Simulation summary

DFT (LDA) predicts that bromine substituting for tellurium in Ge$_{2}$SeTe (R3m) (1 in 7) has a substitution energy of -0.16 eV.

DFT (r2SCAN) predicts that Ir substituting for Sr in SrSnO3 (Imma) (1 in 8) has a substitution energy of 10.46 eV.

hybrid DFT (HSE06) gives Cd substituting for Sn in TiCoSn (Pnma) (1 in 8) (remark: doubtful: it includes the strain energy of another functional's geometry) a substitution energy of 1.45 eV.

hybrid DFT (HSE06) gives silver substituting for mercury in HgZn$_{2}$S$_{3}$ (P2$_{1}$) (1 in 4) (remark: doubtful: it includes the strain energy of another functional's geometry) a substitution energy of 1.19 eV.

DFT-PBEsol predicts that beryllium substituting for tin in stannite-type Cu$_{2}$HgSnSe$_{4}$ (1 in 4) has a substitution energy of -0.04 eV.

vdW-DF-cx predicts that As substituting for Ge (site 3 of 3) in Ge3Si (Pmc21) (1 in 24) (remark: doubtful: it includes the strain energy of another functional's geometry) has a substitution energy of 0.51 eV.

DFT (r2SCAN) predicts that I substituting for Br in AuSe6Br2 (P-1) (1 in 6) (remark: doubtful: it includes the strain energy of another functional's geometry) has a substitution energy of 0.21 eV.

PET-OMat-S (machine-learned potential) predicts that Zr substituting for V in VRh3 (Pm-3m) (1 in 8) has a substitution energy of -1.11 eV.

PBEsol+D3 gives Ge substituting for Al in CaAl2Te4 (Cccm) (1 in 12) (remark: doubtful: it includes the strain energy of another functional's geometry) a substitution energy of 1.37 eV.

MACE-MPA-0 (machine-learned potential) gives tin substituting for indium (site 5 of 8) in In$_{8}$PAs$_{7}$ (Cm) (1 in 16) a substitution energy of 0.73 eV.

DFT-PBEsol gives C substituting for Si in Si (Ia-3) (1 in 64) a substitution energy of 1.21 eV.

r2SCAN+D3(BJ) gives S substituting for O (site 2 of 2) in Mg5VO6 (C2/m) (1 in 18) (remark: doubtful: it includes the strain energy of another functional's geometry) a substitution energy of 4.93 eV.

SevenNet-0 (machine-learned potential) predicts that Na substituting for Sr in SrAg5 (F-43m) (1 in 4) has a substitution energy of 0.87 eV.

DFT-PBEsol gives Si substituting for Sb in HgSbAs (P3m1) (1 in 9) a substitution energy of 0.25 eV.

DFT (r2SCAN) predicts that nitrogen substituting for carbon in UB$_{2}$C (R$\bar{3}$m) (1 in 6) (remark: doubtful: it includes the strain energy of another functional's geometry) has a substitution energy of -1.24 eV.

DFT (LDA) gives tin substituting for silicon in wurtz-stannite Ag$_{2}$CdSiS$_{4}$ (1 in 4) (remark: doubtful: it includes the strain energy of another functional's geometry) a substitution energy of 1.20 eV.

optB88-vdW predicts that lithium substituting for ruthenium in Ru$_{2}$Al$_{3}$ (I4/mmm) (1 in 18) (remark: doubtful: it includes the strain energy of another functional's geometry) has a substitution energy of 1.14 eV.

SevenNet-0 (machine-learned potential) predicts that sodium substituting for mercury in beta-HgS (F$\bar{4}$3m) (1 in 16) has a substitution energy of -1.05 eV.

SevenNet-0 (machine-learned potential) gives lead substituting for vanadium in CsCl-type VRu (1 in 16) a substitution energy of 2.13 eV.

SevenNet-l3i5 (machine-learned potential) gives cadmium substituting for silver in AgGa$_{2}$Se$_{4}$ (P$\bar{4}$2m) (1 in 4) a substitution energy of -1.41 eV.

r2SCAN+D3(BJ)-ATM gives tellurium substituting for antimony (site 2 of 8) in Ga$_{5}$Al$_{3}$Sb$_{8}$ (Cm) (1 in 24) (remark: doubtful) a substitution energy of 0.46 eV.

hybrid DFT (HSE06) predicts that Sn substituting for Mg in Mg2WPd9 (P4/mmm) (1 in 8) has a substitution energy of -0.39 eV.

hybrid DFT (HSE06) predicts that Ga substituting for In in Hf2TiInC (P2/m) (1 in 6) (remark: doubtful: it includes the strain energy of another functional's geometry) has a substitution energy of -0.55 eV.

DFT (r2SCAN) gives Ba substituting for La in LaSbP2 (Cm) (1 in 9) a substitution energy of 1.75 eV.

hybrid DFT (HSE06) gives Nb substituting for Ta in Ta2V2C3 (P-1) (1 in 10) a substitution energy of 0.06 eV.

PET-OMAD-S+D3(BJ) (machine-learned potential) predicts that aluminum substituting for scandium (site 1 of 2) in YSc$_{2}$N$_{3}$ (Pmmn) (1 in 8) has a substitution energy of 2.52 eV.

DFT (LDA) predicts that oxygen substituting for nitrogen (next to 4 V and 2 W) in V$_{2}$W$_{2}$CN$_{3}$ (Fmm2) (1 in 9) (remark: doubtful: it includes the strain energy of another functional's geometry) has a substitution energy of -0.30 eV.

DFT (r2SCAN) gives Sb substituting for Bi (next to 4 Se and 2 Te) in Bi3TeSe3 (P21/m) (1 in 12) a substitution energy of 0.25 eV.

MACE-MPA-0 (machine-learned potential) gives Se substituting for Cl (site 1 of 6) in KTcCl3 (Cc) (1 in 24) a substitution energy of 0.88 eV.

hybrid DFT (HSE06) gives sodium substituting for calcium in BaCaZnIn (F$\bar{4}$3m) (1 in 8) (remark: doubtful) a substitution energy of 0.86 eV.

DFT (LDA) gives palladium substituting for cobalt (site 4 of 4) in Co$_{8}$Ge$_{5}$Si$_{3}$ (R3) (1 in 16) (remark: doubtful: it includes the strain energy of another functional's geometry) a substitution energy of 0.47 eV.

hybrid DFT (HSE06) predicts that tungsten substituting for antimony in Sb$_{2}$Se$_{2}$Te (R$\bar{3}$m) (1 in 14) (remark: doubtful: it includes the strain energy of another functional's geometry) has a substitution energy of 0.94 eV.